First-principles data

compound; symmetry; system; functional; result
monoclinic PbDy2Te4; P2/m; -; r²SCAN+rVV10; "density ρ 7.05 g/cc; E_compound − E_competing phases 36 meV per atom"
Fe5Co4Ge; C2/m; dilute Dy solute; r2SCAN; "solution energy of Dy 1.63 eV; dysprosium solution energy E_sol at saturation 3.79 eV; volume change per Dy solute atom 13.0 Å³"
monoclinic Cs2Li2P2Se6; P21/c; -; HSE06; "calculated lowest direct bandgap 3.01 eV; calculated band gap with SOC 2.80 eV"
BeCdSn2P4; I-4; -; r2SCAN; "density ρ 4.45 g/cc; E_compound − E_competing phases 28 meV per atom; cohesive energy of the solid 3.32 eV/atom"
cubic Y7MoNi8Bi8; F-43m; (111) surface plane; r2SCAN; surface energy γ 1.1 J/m^2
orthorhombic Cu2MoO4; Fddd; -; r²SCANh; volume per atom 15 Å³/atom
monoclinic Sc4V23GaGe24; C2; -; r2SCAN; calculated band gap 0.0 eV
C2H4O2N2; P21/c; -; r²SCAN+rVV10; formation energy from the elements -0.2 eV/atom